[r2SCAN+rVV10] ZnF2(101) slab, top Zn atom (originally bonded to 5 F) carrying 1 Cl (the surface has 1 F fewer), 1.32 nm² cell: atoms-in-molecules (AIM) Bader charge of Zn = 1.44 e, Zn atom outward displacement = 0.04 Å, smallest bond length linking the zinc atom to the surface = 1.95 Å, number of remaining Zn–surface bonds = 4